Simulation summary

- corundum (aluminum oxide), $\mathrm{N_{O}}$–$\mathrm{N_{O}}$ pair, charge +1, spin 1/2, about C1 symmetry, nucleus: Al with 4 O at 1.76 to 2.22 Å and 2 N at 1.86 to 2.05 Å, 2.05 Å from the atom with the most spin: HSE06 (remark: the sign means little, as η is near 1) quadrupole coupling eQVzz/h of ²⁷Al 8.36 MHz, field-gradient asymmetry η 0.96
- α-gallium(III) oxide, point defect $\mathrm{Pd_{Ga}}$: HSE06 emission width at 300 K (hole capture at charge 0) 0.70 eV
- monoclinic hafnia (P2$_1$/c, no. 14), point defect $\mathrm{Co_{Hf}}$, charge +2, spin 3/2, about C1 symmetry, nucleus: O with 3 Hf at 2.06 to 2.12 Å, 5.2 Å from the atom with the most spin: HSE06 (remark: a lower, rearranged state exists; the ground state is unsure) isotropic ¹⁷O hyperfine coupling a -4.48 MHz, axial ¹⁷O hyperfine coupling b (A∥ = a + 2b) -5.06 MHz, quadrupole coupling eQVzz/h of ¹⁷O -0.71 MHz, field-gradient asymmetry η 0.83, net spin on the atom (in its Voronoi cell) 0.088 electrons, net s spin on the atom (in its PAW sphere) 0.002 electrons
- Sb_Ru defect 3.0 Å below the Ru(10$\bar{1}$0) surface: rev-vdW-DF2 (remark: this method missed its lab check on pure metals) substitution energy (Sb taken from gaseous SbH3 minus 3/2 H2, Ru returned to solid Ru) -0.22 eV, segregation energy (from the like site 4.6 Å deep, negative if this site is favored) 0.20 eV
- CHC* dissociation to CH* + C* over the Si-terminated C54-TiSi$_2$(111) slab: RPBE//rev-vdW-DF2 (remark: the surface itself rearranges) activation barrier from the adsorbed reactant 0.84 eV
- amorphous SiO$_2$ with 4.1 OH/nm², reaction O-H* + HfCl4 → O-HfCl3* + HCl at a full inhibitor layer of bis(dimethylamino)dimethylsilane (bound by SiMe2(NMe2)2 + H* → SiC4H12N* + C2H7N; 2.1 per nm²), simulation cell cross-section 1.45 nm²: r²SCAN+rVV10 (remark: not checked against measurements; one patch of a glass that a learned potential made; the slab has a lower form) reaction energy (from the separated reactants to the adsorbed products) -0.83 eV, reaction energy (from the separated reactants to the separated products) -0.35 eV
- germanium-I, point defect $\mathrm{Al_{Ge}}$, q = -1, defect density 1×10²⁰ cm⁻³, without phonon-carrier scattering: HSE06 (partly with r²SCAN force constants) + T-matrix and Boltzmann transport (remark: the same calculation in r2SCAN missed its lab check on dopants that give free carriers) lattice thermal conductivity at 200 K 83.2 W/(m K), lattice thermal conductivity at 400 K 42.2 W/(m K), lattice thermal conductivity at 600 K 28.1 W/(m K)
- the gas-phase ion-pair formation e⁻ + CHF2OCH3 → CHF2⁻ + OCH3⁺ (rearranged) + e⁻, parent molecule: difluoromethyl methyl ether: ωB97M-V//ωB97X-D3(BJ) (remark: not checked against measurements) thermochemical threshold energy at 0 K 10.70 eV
- a-InGaZnO$_4$ obtained at a quenching rate of 270 K ps⁻¹, In atom (neighbours O at 1.98, 2.06, 2.10 and 2.12 Å; nearest metal Ga at 2.95 Å; 2.35 Å from the defect) at an O vacancy (charge +2; the missing O was bonded to 1 In, 1 Ga and 1 Zn; nearest metals Zn at 2.0 Å, In at 2.3 Å, Ga at 2.5 Å, Zn at 3.1 Å and In at 3.3 Å): HSE06 ΔSCF on r²SCAN geometries (remark: not checked against measurements; a learned potential made the glass; without the cell's charged background, about 0.2 eV higher per unit of positive charge) core-level In 3d binding-energy shift (relative to its element's mean in the defect-free film) 0.76 eV
- wurtzite GaN with Mg on 25% of the cation sites and Ge on 25% of the cation sites, stress-free, one quasi-random Ga24Mg12Ge12N48 cell: HSE06 (remark: the same calculation in r2SCAN+rVV10 missed its lab check) optical permittivity perpendicular to c 4.92, optical permittivity along c 5.06
- substrate-free Hf$_{0.5}$Zr$_{0.5}$O$_2$ film 5 cation layers thick, cut parallel to the (111) plane of the monoclinic P21/c crystal, alternating planes of hafnium and zirconium, uptake of 1 H$_2$O per 49 Å² cell on each face: one-shot HSE06 on r²SCAN+rVV10 orbitals and geometries (remark: not checked against measurements; sensitive to the arrangement of H; the k-mesh can miss a band edge) electron affinity (from the bulk band edge, face with the higher vacuum level) 2.39 eV, electron affinity (from the bulk band edge, face with the lower vacuum level) 2.36 eV
- orthorhombic Hf0.5Zr0.5O2 between TiN(111) electrodes with 5.6 more O per nm², Ti atom (bonded to 7 O at 2.08 to 2.23 Å and 1 Zr at 2.62 Å; 3.1 Å from the defect's centre; 2.5 Å into the orthorhombic Hf0.5Zr0.5O2 from the electrode's outer plane that the polarization points towards) at Al on N's site (in the electrode's outer plane that the polarization points towards) in a stack: r2SCAN (remark: one small model of the interface; the oxide has a head-to-head domain wall; includes a wider rearrangement of the stack; atoms move off their sites) Bader charge of Ti (ground state) 1.40 e, gain of electrons on the atom with a core hole (in the bands within about 1 eV of the Fermi level) 0.17